Calculated properties

baddeleyite-type hafnium oxide (001) surface, film thickness 7.8 Å; HSEsol (remark: doubtful: the cells may differ in a second way, such as a distortion that only some of them made, so their differences needn't come from the stated change); calculated energy gap 5.79 eV [measured: bulk HfO2 (monoclinic, P21/c): band gap 5.7 eV]
orthorhombic Mn1 Nb1 P1 (#62); r²SCAN; calculated energy gap 0.00 eV
SnGeO4 (P21/c), (001) surface, 9.8 Å film; HSE06; calculated energy gap 2.20 eV
monoclinic Mg1 O6 Si2 Zn1 (#8); HSE06@PBE; calculated energy gap 5.61 eV